Formula & Space group & Case & Method & Computed band gap [eV] \\
\hline
tetragonal CaHfNi2 & No. 123 & - & DFT-HSE06 & 0.00 \\
TiTe & P4/nmm & sheet, 4 layers & DFT (LDA) & 0.00 \\
orthorhombic NbPdSi & No. 62 & - & HSE12s & 0.00 \\
KRbCoF6 & F-43m & - & PBEsol+SOC & 0.00 \\
rhombohedral Ge2Te3 & No. 166 & - & TM & 0.00 \\
tetragonal AgZn4 & No. 87 & - & DFT-HSE06 & 0.00 \\
tetragonal YNi4Sb2 & No. 136 & - & HISS+SOC & 0.00 \\
monoclinic SnGe3CSi7 & No. 8 & - & DFT-r2SCAN & 0.00 \\
tetragonal Ti2GeO6 & No. 136 & (001)-oriented surface, 17.6 Å thin film & LDA+U & 1.49 \\
orthorhombic LaYSc2O6 & No. 31 & (010)-oriented surface, 11.5 Å thin film & DFT-PBEsol & 3.66 \\
Ru2Co & P-6m2 & (11-20) surface, 7.9 Å film & DFT-HSE06 & 0.00 \\
Ni4PdSn & P-1 & - & DFT-PBEsol & 0.00 \\
ThOI2 & R3m & sheet, 2 layers & HSE06+D3(BJ) & 2.47 \\
NaLiBe2P2 & P-3m1 & (11-20) surface, 5.5 Å film & HSEsol & 1.97 \\
rhombohedral CaLa2ZrO6 & No. 148 & (10-10)-oriented surface, 6.9 Å thin film & DFT-PBEsol & 3.00 \\
HfTaSb2 & P21 & - & r²SCAN+SOC & 0.00 \\
monoclinic ordered ZrS1.5Se0.5 & No. 12 & - & rVV10 & 0.57 \\
Sr4Li4Cu3AgO8 & Pm & - & GW (G0W0@r²SCAN) & 2.79 \\
Sc4Zn3Al & R-3m & (11-20) surface, 9.4 Å film & HSE12 & 0.00 \\
monoclinic ordered Cs0.5Rb1.5CdPb & No. 6 & - & evGW0@r²SCAN & 0.68 \\
tetragonal ScZr4Ru5 & No. 123 & (110)-oriented surface, 9.1 Å thin film & vdW-DF-cx & 0.00 \\
orthorhombic Ag3Zn6Ga2BO12 & No. 23 & - & DFT-HSE06 & 1.68 \\
monoclinic BaSnNb2O8 & No. 12 & (100)-oriented surface, 4.5 Å thin film & DFT-HSE06 & 3.23 \\
Y3PSe2 & - & (10-10) film, about 14 Å thick ({211} on the underlying cubic axes), with La for the outermost Y & MS-B86bl & 0.00 \\